{"formula": "CoNi12Ag3", "sg": "P4/mmm", "xc": "PET-OMat-S (machine-learned potential)", "VRH shear modulus G [GPa]": 72.10, "Young's modulus (Voigt–Reuss–Hill average) [GPa]": 190.1, "elastic stiffness c11 [GPa]": 231.5, "elastic stiffness c12 [GPa]": 146.3, "elastic stiffness c13 [GPa]": 145.2, "elastic stiffness c33 [GPa]": 230.6}
{"formula": "AgCu2I4", "sg": "P-42m", "xc": "DFT (r2SCAN)", "unit-cell parameter a [Å]": 5.986, "unit-cell parameter c [Å]": 6.345, "ρ [g cm⁻³]": 5.424, "mean nearest-neighbour (NN) spacing [Å]": 2.620, "shortest I–neighbor distance in the first coordination shell [Å]": 2.592, "distance from I to its farthest first-shell neighbor [Å]": 2.789}